formula  space group  method  absorption of a small sphere in water (400 to 700 nm) [μm²/μm³]  absorption of a small sphere in water (700 to 1350 nm) [μm²/μm³]
SrAu5Ga2  Immm  r2SCAN  24  3.7
Ni2 Pd1 Pt1  P4/mmm, no. 123  r2SCAN  15  3.0
Al1 C2 In1 Nb4  P-6m2, no. 187  r2SCAN  11  5.8
Ag1 N1 V1 Zr2  P4/mmm, no. 123  r2SCAN  15  5.3